{"compound": "CsSbI4 (021)", "space_group": "No. 15", "method": "r2SCAN+rVV10", "remark": "perhaps lowered by a distortion", "surface energy per unit area [J/m²]": 0.17}
{"compound": "AlRbO2 (101)", "space_group": "No. 122", "method": "r2SCAN meta-GGA", "surface energy per unit area [J/m²]": 1.12}
{"compound": "Bi4Zn3Sb2 (010)", "space_group": "No. 2", "method": "DFT (PBEsol)", "surface energy per unit area [J/m²]": 0.35}
{"compound": "inverse perovskite SnYb3O (100)", "method": "r2SCAN+rVV10", "surface energy per unit area [J/m²]": 1.14}
{"compound": "Mg2BaF6 (211)", "space_group": "No. 62", "method": "r2SCAN meta-GGA", "surface energy per unit area [J/m²]": 0.65}
{"compound": "chalcopyrite-ordered In0.5Ga0.5As (116)", "method": "r2SCAN+rVV10", "surface energy per unit area [J/m²]": 0.91}
{"compound": "CuCsSe4 (001)", "space_group": "No. 19", "method": "r2SCAN+rVV10", "surface energy per unit area [J/m²]": 0.23}
{"compound": "NaBi3O4I2", "space_group": "Amm2", "system": "(001) surface", "method": "r2SCAN meta-GGA", "surface energy per unit area [J/m²]": 0.25}
{"compound": "Sb4Te3 (10-17)", "space_group": "No. 166", "method": "r2SCAN+D4", "surface energy per unit area [J/m²]": 0.35}
{"compound": "Ga2Rh3Sc (151)", "space_group": "No. 65", "method": "r2SCAN meta-GGA", "surface energy per unit area [J/m²]": 1.75}
{"compound": "ReCa4N4 (1-13)", "space_group": "No. 2", "method": "r2SCAN meta-GGA", "surface energy per unit area [J/m²]": 0.61}
{"compound": "ordered Sr0.75Ca0.25S (010)", "space_group": "No. 65", "method": "r2SCAN meta-GGA", "surface energy per unit area [J/m²]": 0.46}